According to PBEsol, NaLiTa2Se6 in Cmmm has a formation energy from the elements of -0.68 eV atom⁻¹.